Simulation summary

Calculations on the (1 0 0) surface of scandium gallium oxide Sc₄Ga₂O (No. 139) (d_slab = 10.4 Å) with DFT (LDA) yield a density of electronic states g(E) within roughly 0.2 eV on either side of the Fermi level of 0.786 states/eV per atom.
With r²SCAN+SOC, we obtain for the (110) surface of SrCa2Au3 (P4/mmm) (7.7 Å film) (remark: doubtful) a density of electronic states g(E) within roughly 0.2 eV on either side of the Fermi level of 0.645 states/eV per atom.
Calculations on La2AsTe (P4/mmm) with DFT-r2SCAN yield a density of electronic states g(E) within roughly 0.2 eV on either side of the Fermi level of 0.397 states/eV per atom and a Fermi velocity averaged over the Fermi surface of 6.644 10⁵ m/s.
Calculations on the (101̄1) surface of Pt₃Zn₂ intermetallic (No. 166) (d_slab = 4.8 Å) with DFT-r2SCAN yield a density of electronic states g(E) within roughly 0.2 eV on either side of the Fermi level of 0.618 states/eV per atom.
Calculations on the (112̄0) surface of hafnium telluride HfTe (No. 187) (d_slab = 11.1 Å) with DFT-r2SCAN yield a density of electronic states g(E) within roughly 0.2 eV on either side of the Fermi level of 0.357 states/eV per atom.
Calculations on the (0 1 0) surface of Zr₃Pt₃ZnAl₂ intermetallic (No. 38) (d_slab = 18.3 Å) with DFT-HSE06 yield a density of electronic states g(E) within roughly 0.2 eV on either side of the Fermi level of 0.442 states/eV per atom.
With DFT-HSE06, we obtain for the (1 1 0) surface of YbHg intermetallic (No. 221) (d_slab = 13.0 Å) (remark: doubtful) a density of electronic states g(E) within roughly 0.2 eV on either side of the Fermi level of 0.482 states/eV per atom.
Calculations on the (1 1 0) surface of V₃Mo intermetallic (No. 63) (d_slab = 4.9 Å) with DFT-HSE06 yield a density of electronic states g(E) within roughly 0.2 eV on either side of the Fermi level of 0.631 states/eV per atom.
Calculations on a two-dimensional (2D) nanosheet of HfVS₂Te₂ (No. 10) (1L) with rev-vdW-DF2 yield a density of electronic states g(E) within roughly 0.2 eV on either side of the Fermi level of 0.634 states/eV per atom, a spin polarization around the Fermi energy of 63.73 % and a highest spin magnetic moment among all atomic sites of 1.218 μ_B.
With DFT-r2SCAN, we obtain for a (1 1 0)-oriented CsCl-type VRu surface (d_slab = 16.8 Å) a density of electronic states g(E) within roughly 0.2 eV on either side of the Fermi level of 1.329 states/eV per atom.
Calculations on the (0 1 0) surface of yttrium tungsten oxide YWO₄ (No. 65) (d_slab = 10.3 Å) with DFT-PBEsol yield a density of electronic states g(E) within roughly 0.2 eV on either side of the Fermi level of 0.507 states/eV per atom.
Calculations on a (1 1 0)-oriented half-Heusler HfRuSb surface (d_slab = 17.7 Å) with TM yield a density of electronic states g(E) within roughly 0.2 eV on either side of the Fermi level of 1.054 states/eV per atom.
Calculations on the (110) surface of NbFe2In (Fm-3m) (6.4 Å film) with DFT-PBEsol yield a density of electronic states g(E) within roughly 0.2 eV on either side of the Fermi level of 1.106 states/eV per atom, a spin polarization around the Fermi energy of -49.88 % and a highest spin magnetic moment among all atomic sites of 1.932 μ_B.
With DFT-HSE06, we obtain for the (0 0 1) surface of NiAuSn₄ intermetallic (No. 14) (d_slab = 13.2 Å) (remark: doubtful) a density of electronic states g(E) within roughly 0.2 eV on either side of the Fermi level of 0.453 states/eV per atom.
With vdW-DF2, we obtain for Hf2VS2Se4 (Cm) a density of electronic states g(E) within roughly 0.2 eV on either side of the Fermi level of 0.480 states/eV per atom, a spin polarization around the Fermi energy of 79.05 % and a highest spin magnetic moment among all atomic sites of 1.184 μ_B.
With HSEsol, we obtain for the (0001) surface of MnPt3 (P63/mmc) (6.8 Å film) a density of electronic states g(E) within roughly 0.2 eV on either side of the Fermi level of 0.372 states/eV per atom, a spin polarization around the Fermi energy of 8.18 % and a highest spin magnetic moment among all atomic sites of 4.448 μ_B.